Computed values

crystal	case	functional	remark	result	measured
YOF(0001) with a hexagonal MoS2(0001) overlayer	-	r²SCAN+rVV10 with HSE06 band edges	-	VBO (MoS2 relative to YOF) 1.72 eV; CBO (MoS2 relative to YOF) -3.49 eV	-
Tl(10-10)/Co2Si(100)	-	r²SCAN+rVV10	-	separation work 2.16 J/m^2; d_min (film–substrate) 2.62 angstrom; contact potential difference Φ(Tl) − Φ(Co2Si) -0.41 eV	-
NiSi contact on Si(110), with Te segregation	-	r²SCAN with HSE06 band edges	this method failed its lab check	electron Schottky barrier 0.33 eV; hole Schottky barrier 0.79 eV	-
P-4m2 InGaSb2(001) [zincblende (100)] on F-43m InAs(100), fit 3	-	r²SCAN+rVV10 with dielectric-dependent hybrid r²SCAN band edges	not checked against measurements	VBO (InGaSb2 relative to InAs) 0.66 eV; CBO (InGaSb2 relative to InAs) 0.43 eV	-
HfPdSn(100) with a Mg3NF3(100) overlayer	-	r²SCAN+rVV10 with HSE06 band edges	-	VBO (Mg3NF3 relative to HfPdSn) -2.37 eV; CBO (Mg3NF3 relative to HfPdSn) 2.53 eV	-
rock salt-type NaF(001) covered by Ga(010)	-	r²SCAN+rVV10 with HSE06 band edges	-	electron Schottky barrier 4.43 eV	-
Si0.71875Ge0.28125/Si0.46875Ge0.53125 interface, pseudomorphic on Si(001)	-	HSE06 + SOC	-	CBO (Si0.46875Ge0.53125 relative to Si0.71875Ge0.28125) 0.100 eV; VBO (Si0.71875Ge0.28125 relative to Si0.46875Ge0.53125) -0.257 eV; calculated E_g(Si0.71875Ge0.28125) 0.915 eV; calculated E_g(Si0.46875Ge0.53125) 0.758 eV	-
bilayer with Sb2Te3 on top of WSSe	-	r²SCAN+rVV10	-	E_bind 15.80 meV Å⁻²; vertical distance between the layers 3.62 angstrom; interface dipole Δ 0.029 eV	-
Sb_Si substitutional impurity at the CoSi2(111)∥Si(111) interface, type-B orientation	1.95 × 10¹⁴ atoms per square centimeter	r2SCAN	the contact is strongly strained; a lone dopant may differ; an idealized interface; this method failed its lab check	interfacial segregation energy (Si bulk reference) -0.84 eV; ΔE_seg (CoSi2 bulk → interface) -1.15 eV; partition energy in CoSi2 relative to Si 0.30 eV	-
Fd-3m ZnAl2O4(100) on C2/m Al2O3(100)	-	r²SCAN+rVV10	-	separation work 1.33 J/m^2; d_min (film–substrate) 1.80 angstrom; interface dipole Δ -0.91 eV	-
F-43m AlP(100) on I-42d ZnSiAs2(100), fit 3	-	r²SCAN+rVV10	not checked against measurements	VBO (AlP relative to ZnSiAs2) -0.93 eV; CBO (AlP relative to ZnSiAs2) -0.38 eV	-
Ni contact on 3C-SiC(001)	-	r²SCAN with HSE06 band edges	this method failed its lab check	electron Schottky barrier 0.58 eV; hole Schottky barrier 1.65 eV	Ni on SiC (3C): Schottky barrier for electrons = 0.54 eV ((100) face, grown on 3C-SiC, C-V); Ni on SiC (4H): Schottky barrier for holes = 1.56 eV (1.2e+16 carriers per cm³, 300 K, p-type, C-V)
YSi on Si(001)	-	r²SCAN with HSE06 band edges	this method failed its lab check	electron Schottky barrier 0.33 eV; hole Schottky barrier 0.79 eV	-
O as an interstitial at the interface of C54-TiSi2(111) on Si(001)	1.12×10¹⁴ per cm²	r2SCAN	an idealized interface; this method failed its lab check	energy of an interstitial in bulk Si relative to the main interface site 0.83 eV; energy difference, interfacial interstitial minus principal interface site 0.00 eV; relative energy of the interstitial in the interior of C54-TiSi2 (main interface site = 0) 2.47 eV	-
1L ZrSe2 in contact with PdTe2	-	r²SCAN+rVV10	-	rigid work of separation 0.276 J/m^2; vertical distance between the monolayer and the surface 3.331 angstrom; work function Φ of the contact 4.792 eV; vacuum-level shift ΔE_vac upon sheet adsorption 0.416 eV	-
CoAl2O4(100) with a RuP2(101) overlayer	-	r²SCAN+rVV10 with HSE06 band edges	-	VBO (RuP2 relative to CoAl2O4) 1.33 eV; CBO (RuP2 relative to CoAl2O4) -2.71 eV	-